First-principles data

- indium diffusion along the coincidence-site-lattice interface between copper (111) and titanium-terminated TiN(111), 4:3 coincidence cell, rotation angle 30°, TiN strained by -2.4% and -2.4%: DFT-PBEsol (remark: the same calculation in r2SCAN missed its lab check; an idealized interface) energy of the substitutional In above the most stable state of In there 0.00 eV, energy of the pair of substitutional In and a vacancy on Cu sites above the most stable state of In there 0.58 eV